Within r2SCAN+rVV10, a 4-atom niobium cluster on the bare (001) face of β-Mo₂N (most stable configuration found, no reaction with the surface) (remark: this method missed its lab check; rests on an intact structure that is metastable against reacting with the surface; the slab's magnetism may be an artefact) is found to have a dissociation energy for loss of one atom as an isolated adatom of 1.74 eV and an energy to split into supported clusters of 2 and 2 atoms of 1.96 eV. Within rev-vdW-DF2, Ru5 adsorbed on NH₂-terminated α-cristobalite SiO₂(101) with 4.9 groups per nm² (most stable configuration found, no reaction with the surface) (remark: the same calculation in r2SCAN+rVV10 missed its lab check; may include a change of the surface itself; an atom lies within the surface; includes a change of depth between the clusters; rests on an intact structure that is metastable against reacting with the surface; the surface is metastable, as it has a lower form) is found to have a dissociation energy for loss of one atom as an isolated adatom of 3.23 eV.